With PET-OMat-S (machine-learned potential), we obtain for tetragonal Sc₃AuGa₂ [P4/mmm] a K0 of 83 GPa. Calculations on trigonal Y₃Sb₂Te [P3̄m1] with r²SCAN yield a K0 of 63 GPa. With PBEsol, we obtain for cubic Ba₂GaTaO₆ [Fm3̄m] a K0 of 169 GPa. With Stillinger-Weber (force field), we obtain for monoclinic Zn₄Se₃Te [Cm] a K0 of 74 GPa. Calculations on orthorhombic RhPt₂NiAl₄ [Cmmm] with PBEsol yield a K0 of 196 GPa. Calculations on rhombohedral Sr₂CuO₂I [R3̄m] with PBEsol yield a K0 of 50 GPa. With HSE06, we obtain for monoclinic Li₂AlRhO₄ [P2/m] a K0 of 149 GPa. Calculations on tetragonal W₃V [P4/mmm] with r²SCAN yield a K0 of 292 GPa.